DFT results

(100)-oriented TiYGe surface in #139, slab thickness = 6.0 Å | GGA-PBEsol | surface energy per unit area: 1.73 J m-2
(10-10)-oriented MoTa5 surface in #164, slab thickness = 15.9 Å | r2SCAN+SOC (remark: doubtful: it includes the strain energy of another functional's geometry) | surface energy per unit area: 3.11 J m-2
Pt4Mg8YCaSr2 in #8 | AM05 | electronic density of states near the Fermi level (within about 0.4 eV): 0.547 states/eV per atom
Sn4Pb2TeSSe4 in #65 | PET-MAD-S 1.6 (machine-learned potential) | average volume per atom: 28.7 Å³ per atom
Ga2In4N3As3 in #156, Mg atom occupying an In lattice site (site 4 of 4), 1 out of 16 | GGA-PBEsol | electronic density of states near the Fermi level (within about 0.4 eV): 0.155 states/eV per atom
(010)-oriented Co6TaTi5 surface in #65, slab thickness = 12.5 Å | GGA-PBEsol | surface energy per unit area: 2.00 J m-2
CrMo2W in #216 | MACE-MPA-0 (machine-learned potential) | G_Hill: 118.3 GPa | E_Hill: 316.7 GPa | second-order elastic constant C11: 545.4 GPa | second-order elastic constant C12: 217.5 GPa | second-order elastic constant C44: 94.85 GPa | Poisson's ratio (Hill): 0.339
Ga2ZrHf in #109 | GGA-PBEsol | electronic density of states near the Fermi level (within about 0.2 eV): 0.517 states/eV per atom | G_Hill: 82.50 GPa | E_Hill: 204.1 GPa | second-order elastic constant C11: 209.3 GPa | second-order elastic constant C12: 97.83 GPa | second-order elastic constant C13: 66.81 GPa